- La1 Mg2 Pd1 (space group Cmcm, no. 63), aluminum incorporated on the magnesium sublattice, site fraction 1/12: r²SCAN+rVV10 average DOS within approximately ±0.4 eV of the Fermi level 0.517 states/eV per atom
- Sc2Ti2Ge2N (space group I4/mmm): DFT-PBEsol (remark: without LO-TO splitting) highest phonon wavenumber at q = 0 (without LO–TO splitting) 692 cm⁻¹
- CuCd2GaTe4 (space group I-42m), Al substituting for Cd, 1 in 8: DFT (LDA) (remark: doubtful: it includes the strain energy of another functional's geometry) ΔE_sub 0.37 eV
- YCuSi (space group P4/nmm): r²SCAN+SOC average DOS within approximately ±0.4 eV of the Fermi level 0.337 states/eV per atom